First-principles data

CuPdO2 (R-3m, No. 166)
functional: LDA
bulk modulus: 201 GPa

Sr4AsSbBr2 (P2/m, No. 10)
functional: PBEsol
bulk modulus: 27 GPa

Ga6Ba (P4/mmm, No. 123)
functional: PET-MAD-S 1.6 (machine-learned potential)
bulk modulus: 49 GPa

BiNaF4 (I4_1/amd, No. 141)
functional: HSE06
bulk modulus: 63 GPa